First-principles data

According to DFT (r2SCAN), Ta3MoC4 in I4/mmm has a DOS within ~0.2 eV of EF of 0.393 states/eV per atom, a Voigt–Reuss–Hill shear modulus of 215.5 GPa, a polycrystalline Young's modulus (Hill) of 533.7 GPa, an elastic modulus C11 of 734.4 GPa, an elastic modulus C12 of 147.4 GPa and an elastic modulus C13 of 141.0 GPa.
At the DFT (LDA) level, RbCdCl2Br in P4/mmm (ε_[001] = -1%, uniaxial) shows an electron effective mass m* of 0.19 mₑ.
According to PET-OMat-S (machine-learned potential), RuSn2 in I4/mcm (ε_[100] = -0.8%, uniaxial) has an elastic strain energy of 0.546 meV/atom and a σ (uniaxial, tension positive) of -1.133 GPa.
According to LAK, Tl3SeO4F in I4/mcm (remark: doubtful: it includes the strain energy of another functional's geometry) has a formation enthalpy of -1.28 eV per atom.
According to MVS, tetragonal β-Bi2O3 (biaxially strained by -0.5% in the (001) plane) has a calculated VBM–CBM gap of 2.32 eV. Measurements on unstrained Bi2O3 (β, P-421c) find a band gap of 2.58 eV (indirect).
At the hybrid DFT (HSE06) level, Hg3Cd2Te5 in R-3m (remark: doubtful: it includes the strain energy of another functional's geometry) shows a formation enthalpy of -0.17 eV per atom.
At the r2SCAN+SOC level, Sr2Pt3LiSb4 in P-4m2 shows a formation enthalpy of -0.86 eV per atom.
At the DFT (r2SCAN) level, Hf2TiCrN4 in Pmm2 (-0.8% biaxial strain in the (100) plane) shows a DOS within ~0.2 eV of EF of 0.355 states/eV per atom, a spin polarization near the Fermi level of 3.96 % and a highest spin magnetic moment among all atomic sites of 2.698 μ_B.
At the DFT-PBEsol level, Sn3HgS4 in P-43m shows a mean atomic volume of 31.0 Å3/atom.
At the r2SCAN-L level, LaCrCl2F4 in I4/mmm (spins ferromagnetic) shows a magnetic moment per atom of 0.38 μB per atom.
According to DFT (r2SCAN), Hg2Sn2AsSb3 in Cm has a DOS within ~0.4 eV of EF of 0.138 states/eV per atom and a relative energy vs. C2 ordering of 27.99 meV/atom.
According to rVV10, FeCo4Mn in P6/mmm (remark: doubtful: the cell is unstable against strain in DFT) has an elastic modulus C11 of 262.4 GPa, an elastic modulus C12 of 103.6 GPa, an elastic modulus C13 of 101.8 GPa, an elastic modulus C33 of 322.7 GPa and an elastic modulus C44 of -1.97 GPa.